First-principles data

As1 Ca2 O6 Sc1 (space group P2<sub>1</sub>/c) was studied in DFT-r2SCAN, where its calculated least direct gap equals 4.26 eV.
Within DFT-HSE06, Er2 O1 S2 (space group P2<sub>1</sub>/c) (remark: 4f levels left out) is found to have a calculated least direct gap of 3.72 eV.
Within r²SCAN+U, LiCo2AlO4 (space group Pmn21) is found to have a calculated least direct gap of 2.91 eV.
palladinite (palladium monoxide) was studied in DFT-HSE06, where its calculated least direct gap equals 0.91 eV. When it is measured, the band gap is 1.0 eV.
MoSe<sub>2</sub> (molybdenum(IV) selenide) (space group P31m) was studied in DFT-HSE06, where its calculated least direct gap equals 0.90 eV. Experiment gives MoSe2 (2H, P63/mmc) a smallest direct gap of 1.69 eV (single crystal, 77 K, A exciton series limit, E perpendicular to c, exciton absorption series).
α-rubidium azide (space group I4/mcm) was studied in DFT-HSE06, where its calculated least direct gap equals 5.60 eV.
Within DFT-HSE06, GaOCl (gallium oxide chloride) (space group Pca2<sub>1</sub>) is found to have a calculated least direct gap of 4.37 eV.
Be1 Mg1 Se2 (space group I-42d) was studied in DFT-HSE06, where its calculated least direct gap equals 3.65 eV.